Calculations on the reaction O-SiMe3* + H2O → O-H* + SiMe3(OH) (inhibitor's displacement; following O-H* + SiMe3(NMe2) → O-SiMe3* + HNMe2; the grafted Si is bonded to one O of the surface) on α-cristobalite SiO2(101) with 4.9 single silanols per nm² (1.63 nm² cell) with rev-vdW-DF2//r²SCAN+rVV10 (remark: not checked against measurements) yield an activation energy with respect to the adsorbed reactant of 1.64 eV, a ΔE$_{TS}$ with reactants at infinite separation as reference of 1.01 eV and a ΔE‡_rev (adsorbed products) of 1.40 eV. With rev-vdW-DF2//r²SCAN+rVV10, we obtain for the reaction SiH2CH3* → SiH(CH3)* + H* (decomposition of an adsorbed fragment; the group's H moves to a surface Si atom that is bonded to its site, and its Si atom bonds to a surface Si atom that is bonded to its site) at neighbouring atoms of two dimers in one row (Si-SiH2CH3 and Si-H) on otherwise bare Si(001)-(2×1) (periodic surface cell, 2.36 nm²) (remark: r2SCAN+rVV10 missed its lab check on barriers; a bare dimer is flat rather than buckled in some state) a forward activation energy of 0.36 eV and a barrier for the reverse reaction of 0.46 eV.